DFT results

| Formula | Symmetry | Theory | E(VB) − E(VB−1) [eV] |
|---|---|---|---|
| Bi2CuPaS6 | R3, rhombohedral | r2SCAN+rVV10 | 0.00 |
| ordered Hg0.5Cd0.5Br2 | P-4m2, tetragonal | r2SCAN+rVV10 | 0.00 |
| NPSr2Zn | P2_1/m, monoclinic | DFT-r2SCAN | 0.55 |
| BaBr6KLa | P-31c, trigonal | r2SCAN+rVV10 | 0.00 |